DFT results

Y,F-codoped monoclinic ZrO2 (P21/c) with Y on 3.12% of cation sites and F on 1.56% of anion sites (stress-free, one quasi-random Zr31YO63F cell) was studied in r2SCAN+rVV10, where its mean Born effective charge of Y equals 3.96 e, its mean Born effective charge of Zr equals 5.29 e, its mean Born effective charge of O equals -2.64 e and its mean Born effective charge of F equals -1.54 e.
Y,F-codoped monoclinic HfO2 (P21/c) with Y on 12.5% of cation sites and F on 6.25% of anion sites (stress-free, one quasi-random Hf28Y4O60F4 cell) was studied in r2SCAN+rVV10, where its mean Born effective charge of Y equals 3.91 e, its mean Born effective charge of Hf equals 5.07 e, its mean Born effective charge of O equals -2.52 e and its mean Born effective charge of F equals -1.51 e.